DFT results

crystal & symmetry & functional & remark & formation energy [eV per atom] \\
\hline
trigonal TlMgO$_6$I & P312, #149 & optPBE-vdW & doubtful: it includes the strain energy of another functional's geometry & -1.14 \\
Ti2TaC2N & P-3m1 & N12 & doubtful: it includes the strain energy of another functional's geometry & -1.07 \\
trigonal Cd$_2$MgSTe$_2$ & P3m1, #156 & r²SCAN & - & -0.78 \\
monoclinic PdFe$_5$Pt intermetallic & Cm, #8 & SevenNet-0 (machine-learned potential) & - & -0.16 \\
Rb3TlLa2In2O8 & C2/m & HSE & - & -1.96 \\
hexagonal MgNi$_6$As$_4$ (magnesium nickel arsenide) & P$\bar{6}$m2, #187 & MACE-MPA-0 (machine-learned potential) & - & -0.30 \\
Cu8LiZn5 & C2/m & r2SCAN+D3(BJ) & doubtful: it includes the strain energy of another functional's geometry & -0.09 \\
monoclinic Ga$_6$PNAs$_3$Sb & Pm, #6 & r2SCAN+SOC & doubtful: it includes the strain energy of another functional's geometry & -0.31 \\
CoNi2Sb & P4/mmm & MACE-MPA-0 (machine-learned potential) & - & -0.06 \\
tetragonal ordered Ba$_{0.5}$Sr$_{0.5}$LaCo$_2$O$_5$ & I4/mmm, #139 & r2SCAN+rVV10 & doubtful: the run may have ended in a false, metastable or unconverged electronic or spin state & -2.32 \\
monoclinic La$_3$NTeSe & P2$_1$/m, #11 & r2SCAN+SOC & doubtful: it includes the strain energy of another functional's geometry & -1.85 \\
tetragonal RbIn$_4$I$_5$ (rubidium indium iodide) & I4/m, #87 & HSE & - & -0.80 \\